We ran r2SCAN on Mg6P2SbAs [C2/m] (remark: doubtful: it includes the strain energy of another functional's geometry) and found that its enthalpy of mixing ΔH$_{mix}$ from the Cmme end members Mg$_3$PAs and Mg$_3$PSb is -2.146 meV atom⁻¹.